Q: What does HSE06 with spin–orbit coupling give for an AlxGa1−xN (x = 0.625)/In0.0625Al0.6875Ga0.25N heterostructure, coherently strained to (10−10)-oriented GaN (remark: this method failed a lab check: barrier for holes)?
A: The hole barrier from the first layer into the second is -0.0831 eV.